compound	system	method	remark	result
otherwise clean InP(110)	reaction AsH3(g) + CH3* → AsH2* + CH4(g) (exchange with a surface group; the molecule's H atom bonds to the surface group's C atom, and the rest of the molecule stays on the surface) at a surface In atom, a neighbouring P bears H, 1.47 nm² cell	r2SCAN+rVV10	not checked against measurements	activation barrier (from the adsorbed state) 0.86 eV; transition-state energy (relative to the separated reactants) 0.16 eV; reverse barrier (from the adsorbed products) 1.55 eV
α-cristobalite SiO2(101) surface with 4.9 single silanols/nm²	etch step H(g) → H (on the site's own Si), with the surface's Si-C parted (the first reaction of H• near the Si-O back bond of (*CH2)2(*O)SiF; CH2 in place of two of the site's O neighbours), 1.63 nm² cell	HSE06-D3(BJ)//r2SCAN+rVV10 with a ωB97M-V cluster correction	r2SCAN+rVV10 missed its lab check on barriers; another bond may react more easily; semilocal DFT tends to lower or remove radicals' barriers	activation barrier (from the adsorbed state) 0.91 eV; transition-state energy (relative to the separated reactants) 0.88 eV; reverse barrier 0.67 eV
Cl-covered Ge(001)-2×1	reaction P(SiH3)3(g) + Cl* → P(SiH3)2* + SiH3Cl(g) (exchange with a surface group; the two bonds swap partners) at a surface Sn atom next to Ge, 2.56 nm² cell	rev-vdW-DF2//r2SCAN+rVV10	not checked against measurements	activation barrier (from the adsorbed state) 0.75 eV; transition-state energy (relative to the separated reactants) 0.20 eV; reverse barrier (from the adsorbed products) 0.67 eV; overall barrier (largest rise from any state to a later one, desorption included) 0.75 eV
amorphous GeSe	reaction Ge-Ge + H2 → Ge-H + H-Ge of one molecule with one Ge-Ge bond, at the bond with the lowest transition state found	PBE0-D3(BJ) on r2SCAN+rVV10 geometries	barely checked against measurements; a learned potential made the glass; probably about 0.2 eV too low, to judge by coupled cluster on molecules	activation barrier (from the molecule's lowest state beside the bond) 0.22 eV